RPBE//r²SCAN+rVV10 run on a-Si₃N₄ with 4.3 NH₂/nm² and 4.3 NH/nm², etch step (*N)2Si(OH)2 + H2O(g) + H2O(g) → (*N)Si(OH)3 + *NH + H2O(g) (H2O breaking the Si-N back bond, with a second H2O as the proton's relay; once the site has reacted with 1 H2O), Si center, neighbors before reaction O (1.65 Å), O (1.66 Å), N (1.74 Å) and N (1.74 Å), scission of the 1.74 Å bond, 1.16 nm² cell (remark: not checked against measurements; one patch of a glass that a learned potential made; one site of one small amorphous model; the surface is metastable, as it has a lower form) finished: co-adsorption energy of both molecules before reaction (negative if bound) = -0.33 eV, reaction energy (from the separated reactants to the separated products, at the best site found) = -1.17 eV
HSE06-D3(BJ)//r²SCAN+rVV10 run on Ge(111), with one H on each top Ge atom, etch step (*Ge)2Ge(OH)2 + H2O(g) + NH3(g) → (*Ge)Ge(OH)3 + *GeH + NH3(g) (H2O breaking the Ge-Ge back bond, with NH3 as the proton's relay; once the site has reacted with 1 H2O), 1.25 nm² cell (remark: not checked against measurements) finished: co-adsorption energy of both molecules before reaction (negative if bound) = -0.96 eV, reaction energy (from the separated reactants to the separated products) = 0.31 eV, reaction energy (from the separated reactants to the adsorbed products, before desorption) = 0.10 eV, desorption energy of the gaseous product = 0.21 eV
r²SCAN+rVV10 run on amorphous SiO₂ carrying 2.1 O-bound trimethylsilyl groups and 2.1 OH on each square nanometer, etch step (*O)3Si(OSi(CH3)3) + HF(g) + NH3(g) → (*O)3SiF + NH3(g) + Si(CH3)3(OH)(g) (HF replacing OSi(CH3)3, with NH3 as the proton's relay), scission of the 1.59 Å bond at the Si with starting Si-O bonds of 1.59, 1.61, 1.65 and 1.65 Å, in-plane cell area 1.45 nm² (remark: not checked against measurements; one patch of a glass that a learned potential made; one site of one small amorphous model) finished: co-adsorption energy of both molecules before reaction (negative if bound) = -1.55 eV, reaction energy (from the separated reactants to the separated products) = 0.02 eV, reaction energy (from the separated reactants to the adsorbed products, before desorption) = -0.78 eV, desorption energy of both gaseous products = 0.80 eV